DFT results

Crystal  Space group  System  Functional  Remark  Result
m-HfO2  -  defect pair of hafnium-site barium and hafnium-site zirconium, charge -1, spin 1/2, about C1 symmetry, nucleus: O with 1 O at 2.04 Å and 4 Hf at 2.12 to 2.74 Å, with the most spin  PBEsol on HSE06 geometries  this charge is never the stable one  ¹⁷O hyperfine coupling (Axx + Ayy + Azz)/3 -63.2 MHz; uniaxial hyperfine constant b of the oxygen-17 nucleus (A∥ = a + 2b) -74.4 MHz; ¹⁷O quadrupole coupling constant -6.20 MHz; integrated spin magnetization in the atom's Voronoi volume 0.466 electrons
α-Al2O3  R-3c  Ni on Al's site, charge -2, spin 1/2, about C1 symmetry, nucleus: O with 3 Al at 1.78 to 1.87 Å, 2.37 Å from the atom with the most spin  PBEsol on HSE06 geometries  -  ¹⁷O hyperfine coupling (Axx + Ayy + Azz)/3 -4.87 MHz; uniaxial hyperfine constant b of the oxygen-17 nucleus (A∥ = a + 2b) -2.31 MHz; ¹⁷O quadrupole coupling constant 2.73 MHz; integrated spin magnetization in the atom's Voronoi volume 0.009 electrons
monoclinic ZrO2  P21/c  C on O's site next to C on O's site, charge -1, spin 1/2, on the O site with 4 Zr at a mean 2.21 Å and the O site with 3 Zr at a mean 2.09 Å, about C1 symmetry, nucleus: O with 3 Zr at 2.06 to 2.13 Å, 4.9 Å from the atom with the most spin  HSE06  this charge is never the stable one  ¹⁷O hyperfine coupling (Axx + Ayy + Azz)/3 -6.25 MHz; uniaxial hyperfine constant b of the oxygen-17 nucleus (A∥ = a + 2b) -0.79 MHz; ¹⁷O quadrupole coupling constant -1.00 MHz; η 0.22; integrated spin magnetization in the atom's Voronoi volume 0.005 electrons; PAW-sphere s spin population of the atom 0.001 electrons